Simulation summary

DD-PBE0 on HSE06 geometries gives a Te_O center in monoclinic HfO2 (P21/c) (charge +1, spin 1/2, on the O site with 3 Hf at a mean 2.08 Å, about C1 symmetry, nucleus: O with 4 Hf at 2.08 to 2.33 Å, 2.84 Å from the atom with the most spin) (remark: this charge is never the stable one) an isotropic ¹⁷O hyperfine coupling a of -9.44 MHz, an axial ¹⁷O hyperfine coupling b (A∥ = a + 2b) of -2.13 MHz, a quadrupole coupling eQVzz/h of ¹⁷O of -1.24 MHz and a net spin on the atom (in its Voronoi cell) of 0.016 electrons. DD-PBE0 on HSE06 geometries gives Cl_O-N_O in α-Al2O3 (R-3c) (charge +1, spin 1/2, about C1 symmetry, nucleus: O with 4 Al at 1.86 to 2.00 Å, 2.64 Å from the atom with the most spin) an isotropic ¹⁷O hyperfine coupling a of -16.1 MHz, an axial ¹⁷O hyperfine coupling b (A∥ = a + 2b) of -6.41 MHz, a quadrupole coupling eQVzz/h of ¹⁷O of 2.30 MHz and a net spin on the atom (in its Voronoi cell) of 0.036 electrons. r2SCAN on HSE06 geometries gives a Ba_Zr center in monoclinic ZrO2 (charge -1, spin 1/2, about C1 symmetry, nucleus: O with 2 Zr at 2.01 to 2.08 Å, 1 O at 2.05 Å and 1 Ba at 2.46 Å, 2.05 Å from the atom with the most spin) (remark: this charge is never the stable one; in a test radical the isotropic part was over 25% off the all-electron value) an isotropic ¹⁷O hyperfine coupling a of -84.6 MHz and an axial ¹⁷O hyperfine coupling b (A∥ = a + 2b) of -72.3 MHz. r2SCAN on HSE06 geometries predicts that a Sr_Ga center in monoclinic Ga2O3 (charge +1, spin 1, on the Ga site with 6 O at a mean 2.00 Å, about Cs symmetry, nucleus: O with 2 Ga at 1.89 to 2.07 Å and 1 Sr at 2.39 Å, with the most spin, mean of 2 alike) (remark: a lower, rearranged state exists; in a test radical the isotropic part was over 25% off the all-electron value) has an isotropic ¹⁷O hyperfine coupling a of -54.8 MHz and an axial ¹⁷O hyperfine coupling b (A∥ = a + 2b) of -43.6 MHz. HSE06 predicts that N_O-Y_Zr in ordered Hf0.5Zr0.5O2 (Pc) (polar orthorhombic phase, Hf and Zr in alternate (001) planes, charge +1, spin 1/2, on the O site with 2 Hf and 1 Zr at a mean 2.11 Å, about C1 symmetry, nucleus: O with 2 Zr at 2.04 to 2.12 Å and 1 Hf at 2.20 Å, 2.61 Å from the atom with the most spin) has an isotropic ¹⁷O hyperfine coupling a of -6.35 MHz, an axial ¹⁷O hyperfine coupling b (A∥ = a + 2b) of -4.75 MHz, a quadrupole coupling eQVzz/h of ¹⁷O of 1.46 MHz, a field-gradient asymmetry η of 0.66, a net spin on the atom (in its Voronoi cell) of 0.027 electrons and a net s spin on the atom (in its PAW sphere) of 0.001 electrons.